DFT results

| Compound | Space group | Functional | Bulk modulus B0 [GPa] |
|---|---|---|---|
| Sn3S2Se4 | P3m1 | PBE+D3(BJ) | 35 |
| Ta2WMo2 | Fmmm | PET-OMAD-S (machine-learned potential) | 229 |
| MgZnSi2O6 | C2/c | rigid-ion Morse (force field) | 97 |
| GaAl2P3 | P3m1 | PET-OMat-S+D3(BJ) (machine-learned potential) | 86 |
| La4MgZn3 | Im-3m | PET-MAD-S 1.6 (machine-learned potential) | 39 |
| AlIn2Ga3P6 | Cm | GFN1-xTB (tight binding) | 71 |
| Ca2Be4AsP3 | Cm | DFT (PBE) | 79 |
| In2Ga2P2SbAs | Cm | PET-OMAD-S+D3(BJ) (machine-learned potential) | 63 |
| Fe5Co2 | C2/m | PET-OMat-S (machine-learned potential) | 154 |
| SnSi3C2Ge2 | R3m | PET-OMat-S (machine-learned potential) | 93 |
| Bi4ZnCdS8 | I-4 | PET-OMAD-S (machine-learned potential) | 51 |
| Zr2TiNiSi4 | Pm | PET-OMat-S (machine-learned potential) | 132 |